First-principles data

Q: What does PET-OMAD-S (machine-learned potential) give for a neutral S vacancy (site 1 of 4) in CdZn3S4 (space group R3m) (32-atom cell, from the pure elements)?
A: The E$_{form}$ is 3.70 eV.

Task: estimate the GGA-PBEsol result for neutral Ag on the Ca site in Ca$_2$LaAgF$_8$ (calcium lanthanum silver fluoride) (space group I4/mmm, no. 139) (24-atom cell, μ$_i$ = μ$_i$(pure element)).
Answer: E$_{form}$ 8.78 eV